compound, symmetry, system, theory, remark, segregation energy at the site closest to the fault plane (negative = bound) [eV], segregation energy at the lowest-energy site near the fault (negative = bound) [eV], Δγ per 1% of sites (dilute random solution estimate) [mJ/m²]
Pt, Fm-3m, Ga on Pt's site at the top of the slip by 1/6[11-2] on (111), DFT (r2SCAN), not checked against measurements, 0.004, -0.034, -3.6